r2SCAN+rVV10 gives RuBr4F6 (P21/c, #14) a formation energy of -1.2 eV per atom. r2SCAN gives CsNdNb2O7 (P4/mmm, #123) a formation energy of -3.1 eV per atom. r2SCAN+U predicts that CuFeAsO6 (C2/c, #15) has a formation energy of -1.1 eV per atom. r2SCAN predicts that ordered Ba0.2Ca0.8Au (P4/mmm, #123) has a formation energy of -0.8 eV per atom. r2SCAN predicts that LiO2 (Pbca, #61) has a formation energy of -0.9 eV per atom. r2SCAN+U predicts that LiFeV(PO4)2(OH)2 (P1, #1) has a formation energy of -2.2 eV per atom. r2SCAN gives CaPdAl4 (Cmcm, #63) a formation energy of -0.5 eV per atom. r2SCAN gives Mo2NiPt8 (C2/m, #12) a formation energy of -0.2 eV per atom. r2SCAN gives Zr2MnIr (P4/mmm, #123) a formation energy of -0.5 eV per atom. r2SCAN gives TaMnPt2 (I4/mmm) a formation energy of -0.7 eV per atom. r2SCAN predicts that Ti6IrGe2 (P-62m) has a formation energy of -0.6 eV per atom. r2SCAN predicts that La3Ga4Al4 (Immm) has a formation energy of -0.6 eV per atom.